Computed values

According to LDA, the (100) face of CrB-type vanadium monoboride (9.0 Å film) has a surface energy of 5.01 J/m2.

At the DSH+SOC level, Sr_Ba in Ruddlesden-Popper dibarium stannate (1 in 10) shows a calculated widest gap near the Fermi level of 5.762 eV and a calculated gap between filled and empty levels of 5.762 eV.

According to MACE-MPA-0 (machine-learned potential), a neutral Bi interstitial in BaRhBiO6 in P312 (27-atom cell, from the pure elements) has a defect formation energy of -2.05 eV.

According to OFR2, Mo_Rh in Cr3Si-type RhNb3 (1 in 8) has a density of states within about 0.4 eV of the Fermi level of 0.852 states/eV per atom.

At the LDA level, the (010) face of Mg2SSe in Pmmn (21.3 Å film) shows an electron affinity of 3.30 eV.

At the r2SCAN level, V_N^{0} in TiHf4CN4 in I4/m (30-atom cell) shows a mean outward shift of the defect site's first shell of neighbours of 0.051 Å and a largest shift of a host atom of 0.111 Å.

At the PBEsol level, the (10-10) face of Cu4Hf3Si2 in P-62m (10.8 Å film) shows a surface energy of 2.47 J/m2.

According to r²SCAN+rVV10, OsRuFe2P4 in Pm has a net moment of 0.11 μB/atom.

At the PBEsol level, a (100)-cut slab of InZnZr2 (about 11 Å thick ({110} on the underlying tetragonal axes)) shows a work function of 3.90 eV.

According to PBEsol, the (110) face of B2 ZnEr (9.9 Å film) has a mean distance to the nearest neighbour of 2.968 Å, a distance between the film's outermost nuclei of 7.513 Å and a shortest distance between two atoms of 2.949 Å.

At the r2SCAN level, W_Mo (next to 1 Mo and 7 Ta) in Mo3Ta4 in R3m (1 in 12) shows a density of states within about 0.4 eV of the Fermi level of 0.816 states/eV per atom.

According to HSE06, the (110) surface of In2AsSb in I-42d (6.7 Å film) has an ionization energy of 5.07 eV.

According to MS0, V_Ti^{0} in AlTiN in I-4m2 (30-atom cell) (remark: doubtful: the average over energy may be far from the value at the Fermi level itself, and can even change the other way) has a density of states within about 0.4 eV of the Fermi level of 0.454 states/eV per atom.

According to HSE06, the (10-10) face of CrTl2NaCl6 in P-3m1 (6.0 Å film) has a net moment of 0.30 μB/atom.

According to HSE06, Ru_Ga (site 2 of 3) in Ga3In5P5Sb3 in P1 (1 in 6) has a calculated gap between filled and empty levels of 0.000 eV.

At the HSE06 level, the (010) face of Fe2YLaCGe2 in Cm (8.0 Å film) shows a density of states within about 0.2 eV of the Fermi level of 0.284 states/eV per atom, a spin polarisation near the Fermi level of 35.22 % and a largest spin moment on one atom of 2.268 μB.